Calculated properties

We ran PBEsol on HSE06 geometries on Ni_Hf in m-HfO2 (charge 0, spin 1, about C1 symmetry, nucleus: Hf with 7 O at 2.03 to 2.21 Å, 4.11 Å from the atom with the most spin) (remark: hardly checked against measurements for such a metal; the ground state is unsure; not a gapped ground state in this method; the isotropic part lacks core polarization) and found that its isotropic hyperfine coupling constant of ¹⁷⁷Hf is -4.82 MHz and its b(¹⁷⁷Hf) in A∥ = a + 2b is 0.28 MHz.